Computed values

An O atom (neighbours Zn at 2.06 Å (which has 4 O), In at 2.11 Å (6 O), In at 2.23 Å (6 O), In at 2.29 Å (6 O)) in amorphous InGaZnO4 generated with a cooling rate of 3 K/ps (no defects, quench #8, broadening = 1 eV, energy calibrated to expt. ZnO peak) was studied in LAK with a full core hole on r²SCAN geometries (remark: not checked against measurements; a learned potential made the glass), where its O K-edge XAS peak cross-section (1st of 4 peaks) equals 1.04 Mb, its σ_peak (O K-edge, 2nd of 4 peaks) equals 0.68 Mb, its O K-edge XANES peak cross-section (peak 3 of 4) equals 0.69 Mb and its σ_peak (O K-edge, peak 4 of 4) equals 0.37 Mb.